Calculated properties

* gas-phase reaction WO₂Cl₂ + PH₃ → WO₂(PH₂)Cl + HCl: ωB97X-D3(BJ) activation entropy at 298 K and 1 bar (from separated reactants, singlet path) -142.8 J/(mol K), zero-point contribution to the activation enthalpy (from separated reactants, singlet path) -2.2 kJ/mol